Calculated properties

Calculations on Sn4TiMg (I4/mcm) with r²SCAN yield a mean atomic volume of 23.9 A^3/atom.